Computed values

Calculations on N substituting for C (NC) in Y2CH2 in P-3m1, no. 164 (1 of 6 replaced) with DFT (PBE) (remark: doubtful: it includes the strain energy of another functional's geometry) yield a substitution energy E_sub of -2.9 eV.
Calculations on C substituting for N (CN) (next to 3 Nb and 3 Zr) in HfN4NbZr2 in P-6m2, no. 187 (1 of 16 replaced) with MACE-MPA-0 (machine-learned potential) yield a substitution energy E_sub of 1.6 eV.
Calculations on Sb substituting for Sn (SbSn) in Cu2S4SnZn in I-4, no. 82 (1 of 4 replaced) with WC (remark: doubtful: it includes the strain energy of another functional's geometry) yield a substitution energy E_sub of 1.2 eV.
Calculations on P substituting for S (PS) (site 3 of 4) in GeS4Sb2 in R3m, no. 160 (1 of 16 replaced) with rev-vdW-DF2 yield a substitution energy E_sub of 1.1 eV.
Calculations on Bi substituting for Te (site 3 of 3) in W2SeTe3 in P3m1 (1 in 12) with DFT (r2SCAN) (remark: doubtful: it includes the strain energy of another functional's geometry) yield a substitution energy E_sub of 1.6 eV.
Calculations on Hg substituting for In (HgIn) (6-fold site) in GaInO3 in Cm, no. 8 (1 of 6 replaced) with PET-OMat-S (machine-learned potential) yield a substitution energy E_sub of 4.6 eV.
With r2SCAN+rVV10, we obtain for Nb substituting for Zr (NbZr) (site 2 of 2) in ordered Hf0.5Zr0.5H2 in Imma, no. 74 (1 of 4 replaced) a substitution energy E_sub of 1.4 eV.
With TPSS, we obtain for As substituting for Te (AsTe) (3-fold site) in S2Sb2SnTe2 in R3m, no. 160 (1 of 8 replaced) (remark: doubtful: it includes the strain energy of another functional's geometry) a substitution energy E_sub of 0.1 eV.
Calculations on Pb substituting for Ga in GaAlO3 in R3c (1 in 8) with PET-OMat-S (machine-learned potential) yield a substitution energy E_sub of 4.4 eV.
Calculations on As substituting for Te (AsTe) in Se4Te2Ti3 in P-3m1, no. 164 (1 of 8 replaced) with r2SCAN+rVV10 (remark: doubtful: it includes the strain energy of another functional's geometry) yield a substitution energy E_sub of 0.7 eV.
Calculations on As substituting for O (AsO) (site 3 of 3) in ordered Ge0.75Si0.25O2 in Cmmm, no. 65 (1 of 16 replaced) with DFT (r2SCAN) yield a substitution energy E_sub of 8.6 eV.
Calculations on Cl substituting for S (next to 1 Hg and 3 Mg) in MgHgS2 in R3m (1 in 14) with PET-OMat-S (machine-learned potential) yield a substitution energy E_sub of -0.5 eV.
Calculations on Fe substituting for Ni (FeNi) in CuNi in P-6m2, no. 187 (1 of 18 replaced) with DFT (PBE) yield a substitution energy E_sub of 0.1 eV.
With DFT (PBE), we obtain for a substitutional Bi impurity (BiS) in S in P3121, no. 152 (1 of 27 replaced) a substitution energy E_sub of 0.4 eV.
Calculations on Pt substituting for Ni (PtNi) in HfNi2Si2 in I4/mmm, no. 139 (1 of 10 replaced) with PW91 (remark: doubtful: it includes the strain energy of another functional's geometry) yield a substitution energy E_sub of 0.0 eV.
With DFT (PBEsol), we obtain for In substituting for Al (InAl) in AlMoSi in P3212, no. 153 (1 of 9 replaced) a substitution energy E_sub of 1.7 eV.
With SevenNet-l3i5+D3(BJ) (machine-learned potential), we obtain for As substituting for Te (AsTe) in ordered CdSe0.5Te0.5 in P3m1, no. 156 (1 of 9 replaced) a substitution energy E_sub of 1.0 eV.
Calculations on Sb substituting for Te in WZrS2Te2 in P-6m2 (1 in 8) with SevenNet-0 (machine-learned potential) (remark: doubtful: it includes the strain energy of another functional's geometry) yield a substitution energy E_sub of 0.5 eV.
With PET-OMAD-S (machine-learned potential), we obtain for As substituting for Ge (AsGe) (next to 3 Ge and 1 Si) in ordered Ge0.75Si0.25 in P2/m, no. 10 (1 of 24 replaced) a substitution energy E_sub of 0.3 eV.
With DFT (r2SCAN), we obtain for I substituting for Se (ISe) in CuRh2Se4 in I41/amd, no. 141 (1 of 16 replaced) a substitution energy E_sub of 0.4 eV.
With r2SCAN+D3(BJ), we obtain for Sb substituting for Se (SbSe) (next to 3 Mo) in Mo3S4Se4W in R3m, no. 160 (1 of 8 replaced) a substitution energy E_sub of 2.1 eV.
Calculations on Cd substituting for Ag (CdAg) in Ag2Na in P6/mmm, no. 191 (1 of 18 replaced) with DFT (PBE) (remark: doubtful: it includes the strain energy of another functional's geometry) yield a substitution energy E_sub of -0.2 eV.
Calculations on Se substituting for S in sulvanite-type Cu3TaS4 in P-43m (1 in 16) with DFT (PBE) yield a substitution energy E_sub of 0.2 eV.
With PBE+D3(BJ), we obtain for Sb substituting for Se (SbSe) in ordered SnS1.5Se0.5 in P3m1, no. 156 (1 of 4 replaced) a substitution energy E_sub of 1.5 eV.
Calculations on Nb substituting for Ta (NbTa) in B2 MoTa (1 of 16 replaced) with PET-MAD-S 1.6 (machine-learned potential) yield a substitution energy E_sub of 0.2 eV.
Calculations on Bi substituting for Sn (BiSn) in S6Sn2Ti in C2/m, no. 12 (1 of 6 replaced) with PBE+D3(BJ) yield a substitution energy E_sub of 1.1 eV.
Calculations on Hg substituting for Li (HgLi) (site 1 of 2) in Li2NbO6Ta in R3, no. 146 (1 of 8 replaced) with PET-OMat-S (machine-learned potential) yield a substitution energy E_sub of 4.9 eV.
Calculations on O substituting for N in MgGeN2 in R-3m (1 in 14) with DFT (r2SCAN) yield a substitution energy E_sub of -1.1 eV.
Calculations on In substituting for Ir (InIr) in IrO2 in Pa-3, no. 205 (1 of 8 replaced) with DFT (PBEsol) yield a substitution energy E_sub of -1.3 eV.
With optB88-vdW, we obtain for Fe substituting for W in WTaSe3Te in P3m1 (1 in 4) (remark: doubtful: it includes the strain energy of another functional's geometry) a substitution energy E_sub of 1.3 eV.
Calculations on Co substituting for Ni in NiB in Cmcm (1 in 12) with DFT (PBE) (remark: doubtful: it includes the strain energy of another functional's geometry) yield a substitution energy E_sub of -0.4 eV.
With DFT (PBE), we obtain for Te substituting for S in AgBiS in Pnma (1 in 8) a substitution energy E_sub of 0.1 eV.